Simulation summary

Task: estimate the r²SCAN+rVV10 result for Cu3Mg(OH)6Cl2 (space group P-3m1) (remark: the magnetic order is undecided).
Answer: net magnetization 0.17 μB/atom

Q: What does a study of an altermagnet's splitting in HSE06 (with r²SCAN+rVV10's k-mesh correction) give for MnFeF4 (space group I4_1md) (remark: from a coarse k-mesh)?
A: The mean AM spin splitting at the HSE06 level is 0.022 eV.

Q: What does GGA-PBEsol give for chromium carbodiimide (space group R-3c) (compare: mixture)?
A: The GGA-PBEsol atomic volume is 10.85 Å³ per atom, the PBEsol formation energy is -0.101 eV atom⁻¹ and the highest PBEsol on-site magnetic moment is 2.36 Bohr magnetons.

Task: estimate the PBE+U result for NaAlCrF6 (space group Pc).
Answer: E_form -3.32 eV atom⁻¹